Calculated properties

low-density non-crystalline InGaZnO$_4$ (mass density 5.53 g/cm³), O atom (bonded to 2 Ga and 1 Zn; 2.91 Å from the defect) at an O vacancy (charge 0; the missing O was bonded to 1 In, 1 Ga and 1 Zn; nearest metals Zn at 1.4 Å, Ga at 1.7 Å, In at 1.9 Å, Zn at 2.8 Å and Zn at 3.4 Å) / r²SCAN (remark: such values missed their lab check; a learned potential made the glass) / oxygen-17 quadrupolar coupling C_Q 5.70 MHz / η (EFG) 0.32
amorphous ternary oxide containing indium and zinc in a mole ratio of 1 to 2, O atom (bonded to 3 In and 1 Zn; 2.74 Å from the defect) at an O vacancy (charge +2; the missing O was bonded to 3 In and 2 Zn; nearest metals Zn at 2.2 Å, In at 2.4 Å, In at 2.4 Å, Zn at 2.4 Å and In at 2.6 Å) / HSE06 on r2SCAN geometries (remark: such values missed their lab check; a learned potential made the glass) / oxygen-17 quadrupolar coupling C_Q 1.72 MHz
a-InGaZnO (In:Ga:Zn = 3:1:2), O atom (bonded to 3 In; 3.37 Å from the defect) at interstitial H (charge -1; as a hydroxyl; nearest metals Zn at 2.4 Å, Zn at 2.4 Å, Zn at 2.5 Å, In at 2.8 Å and In at 2.9 Å) / LAK on r2SCAN geometries (remark: such values missed their lab check; a learned potential made the glass; metals trap two of the electrons, and in HSE06 such forms are almost never as stable as charge +1) / oxygen-17 quadrupolar coupling C_Q 4.04 MHz
a-InGaZnO (In:Ga:Zn = 1:3:2), O atom (bonded to 2 In and 1 Zn; 3.97 Å from the defect) at an O vacancy holding two H (charge +2; as one H on metal and a hydroxyl; the missing O was bonded to 2 In and 1 Ga; nearest metals Ga at 1.9 Å, In at 2.1 Å, In at 2.2 Å, Ga at 3.2 Å and Ga at 3.2 Å) / r²SCAN (remark: such values missed their lab check; a learned potential made the glass) / oxygen-17 quadrupolar coupling C_Q 6.01 MHz / η (EFG) 0.42
a-InGaZnO (In:Ga:Zn = 1:3:6), O atom (bonded to 1 In and 3 Zn; 3.06 Å from the defect) at interstitial H (charge -1; as a hydroxyl; nearest metals Zn at 2.5 Å, Zn at 2.6 Å, Zn at 2.7 Å, Ga at 2.8 Å and Ga at 2.8 Å) / LAK on r2SCAN geometries (remark: such values missed their lab check; a learned potential made the glass; metals trap two of the electrons, and in HSE06 such forms are almost never as stable as charge +1) / oxygen-17 quadrupolar coupling C_Q -1.66 MHz
amorphous ternary oxide containing indium and gallium in a mole ratio of 1 to 1, O atom (bonded to 2 In and 1 Ga; 3.26 Å from the defect) at an O vacancy holding one H (charge +1; as H on metal; the missing O was bonded to 2 In and 1 Ga; nearest metals Ga at 1.7 Å, In at 2.1 Å, In at 2.8 Å, Ga at 3.1 Å and Ga at 3.2 Å) / LAK on r2SCAN geometries (remark: such values missed their lab check; a learned potential made the glass) / oxygen-17 quadrupolar coupling C_Q 4.83 MHz
amorphous In-Ga-Zn oxide (In:Ga:Zn = 10:1:1), O atom (bonded to 4 In at 2.15 to 2.24 Å), defect-free, quenched sample 3 / HSE06 on r2SCAN geometries (remark: such values missed their lab check; a learned potential made the glass) / oxygen-17 quadrupolar coupling C_Q 2.61 MHz
a-InGaZnO (In:Ga:Zn = 1:1:2), O atom (bonded to 1 In and 2 Zn; 3.58 Å from the defect) at interstitial H (charge -1; as H on metal; nearest metals Ga at 1.6 Å, Zn at 1.9 Å, Zn at 2.3 Å, In at 3.0 Å and Zn at 3.2 Å) / LAK on r2SCAN geometries (remark: such values missed their lab check; a learned potential made the glass; usually not the lowest form at this charge; includes a lasting rearrangement of the glass) / oxygen-17 quadrupolar coupling C_Q 3.29 MHz
a-InGaZnO (In:Ga:Zn = 1:1:4), O atom (bonded to 4 Zn; 3.26 Å from the defect) at an O vacancy holding one H (charge -1; as H on metal; the missing O was bonded to 4 Zn; nearest metals Zn at 1.1 Å, Zn at 1.6 Å, Zn at 2.2 Å, Zn at 3.2 Å and Zn at 3.3 Å) / LAK on r2SCAN geometries (remark: such values missed their lab check; a learned potential made the glass; metals trap two of the electrons, and in HSE06 such forms are almost never as stable as charge +1; includes a lasting rearrangement of the glass) / oxygen-17 quadrupolar coupling C_Q -2.08 MHz
amorphous ternary oxide containing indium and gallium in a mole ratio of 2 to 1, O atom (bonded to 2 In and 1 Ga; 3.73 Å from the defect) at interstitial H (charge -1; as a hydroxyl; nearest metals Ga at 2.4 Å, In at 2.4 Å, Ga at 2.4 Å, In at 2.7 Å and Ga at 2.7 Å) / HSE06 on r2SCAN geometries (remark: such values missed their lab check; a learned potential made the glass; the structure isn't a minimum in HSE06; metals trap two of the electrons, and in HSE06 such forms are almost never as stable as charge +1) / oxygen-17 quadrupolar coupling C_Q 6.01 MHz
a-InGaZnO (In:Ga:Zn = 1:2:1), O atom (bonded to 3 Ga at 1.82 to 2.09 Å), defect-free, quenched sample 4 / r2SCAN with semicore states (remark: such values missed their lab check; a learned potential made the glass) / oxygen-17 quadrupolar coupling C_Q 5.81 MHz
a-InGaZnO (In:Ga:Zn = 4:2:3), O atom (bonded to 2 In and 1 Ga; 3.00 Å from the defect) at an O vacancy (charge 0; the missing O was bonded to 1 In and 2 Ga; nearest metals Ga at 1.5 Å, In at 1.7 Å, Ga at 2.9 Å, In at 3.0 Å and Zn at 3.2 Å) / LAK on r2SCAN geometries (remark: such values missed their lab check; a learned potential made the glass) / oxygen-17 quadrupolar coupling C_Q 4.91 MHz
amorphous form of In$_2$O$_3$, O atom (bonded to 4 In; 2.85 Å from the defect) at interstitial H (charge -1; as a hydroxyl; nearest metals In at 2.6 Å, In at 2.7 Å, In at 2.8 Å, In at 2.9 Å and In at 3.0 Å) / LAK on r2SCAN geometries (remark: such values missed their lab check; a learned potential made the glass; metals trap two of the electrons, and in HSE06 such forms are almost never as stable as charge +1; includes a lasting rearrangement of the glass) / oxygen-17 quadrupolar coupling C_Q 1.43 MHz
amorphous ternary oxide containing gallium and zinc in a mole ratio of 5 to 1, O atom (bonded to 2 Ga and 1 Zn; 2.87 Å from the defect) at an O vacancy holding one H (charge +1; as H on metal; the missing O was bonded to 3 Ga; nearest metals Ga at 2.0 Å, Ga at 2.4 Å, Ga at 2.5 Å, Ga at 3.1 Å and Zn at 3.5 Å) / HSE06 on r2SCAN geometries (remark: such values missed their lab check; a learned potential made the glass) / oxygen-17 quadrupolar coupling C_Q 5.62 MHz
amorphous In-Ga-Zn oxide (In:Ga:Zn = 5:1:6), O atom (bonded to 3 In and 1 Zn; 3.46 Å from the defect) at an O vacancy holding two H (charge +2; as one H on metal and a hydroxyl; the missing O was bonded to 1 In, 1 Ga and 1 Zn; nearest metals Zn at 1.7 Å, Ga at 2.0 Å, In at 2.8 Å, Zn at 3.3 Å and Zn at 3.3 Å) / LAK on r2SCAN geometries (remark: such values missed their lab check; a learned potential made the glass; the sign means little, as η is near 1) / oxygen-17 quadrupolar coupling C_Q 1.82 MHz
amorphous ternary oxide containing indium and gallium in a mole ratio of 3 to 1, O atom (bonded to 3 In; to 4 In without the defect; 2.87 Å from the defect) at interstitial H (charge -1; as a hydroxyl; nearest metals Ga at 2.5 Å, In at 2.6 Å, In at 2.9 Å, Ga at 3.0 Å and In at 3.1 Å) / HSE06 on r2SCAN geometries (remark: such values missed their lab check; a learned potential made the glass; metals trap two of the electrons, and in HSE06 such forms are almost never as stable as charge +1) / oxygen-17 quadrupolar coupling C_Q 4.89 MHz
a-InGaZnO (In:Ga:Zn = 2:2:1), O atom (bonded to 1 In and 2 Ga at 1.85 to 2.15 Å), defect-free, quenched sample 7 / r²SCAN (remark: such values missed their lab check; a learned potential made the glass) / oxygen-17 quadrupolar coupling C_Q 5.19 MHz / η (EFG) 0.84
amorphous In-Ga-Zn oxide (In:Ga:Zn = 4:1:1), O atom (bonded to 2 In and 1 Ga; 2.82 Å from the defect) at interstitial H (charge -1; as H on metal; nearest metals In at 1.9 Å, In at 2.1 Å, In at 2.9 Å, In at 3.0 Å and Zn at 3.4 Å) / HSE06 on r2SCAN geometries (remark: such values missed their lab check; a learned potential made the glass; usually not the lowest form at this charge) / oxygen-17 quadrupolar coupling C_Q 5.17 MHz
a-InGaZnO (In:Ga:Zn = 3:2:1), O atom (bonded to 3 In at 2.03 to 2.09 Å), defect-free, quenched sample 1 / LAK on r2SCAN geometries (remark: such values missed their lab check; a learned potential made the glass) / oxygen-17 quadrupolar coupling C_Q 4.70 MHz
amorphous ternary oxide containing indium and zinc in a mole ratio of 1 to 3, O atom (bonded to 1 In and 3 Zn; to 1 In and 4 Zn without the defect; 3.22 Å from the defect) at an O vacancy (charge +2; the missing O was bonded to 2 In and 2 Zn; nearest metals In at 1.6 Å, Zn at 2.8 Å, In at 2.8 Å, Zn at 3.2 Å and Zn at 3.2 Å) / HSE06 on r2SCAN geometries (remark: such values missed their lab check; a learned potential made the glass; includes a lasting rearrangement of the glass) / oxygen-17 quadrupolar coupling C_Q -2.38 MHz
amorphous ternary oxide containing gallium and zinc in a mole ratio of 1 to 5, O atom (bonded to 4 Zn; 3.06 Å from the defect) at an O vacancy holding one H (charge +1; as H on metal; the missing O was bonded to 4 Zn; nearest metals Zn at 1.7 Å, Zn at 2.1 Å, Zn at 2.8 Å, Zn at 3.2 Å and Zn at 3.6 Å) / LAK on r2SCAN geometries (remark: such values missed their lab check; a learned potential made the glass; includes a lasting rearrangement of the glass) / oxygen-17 quadrupolar coupling C_Q -2.90 MHz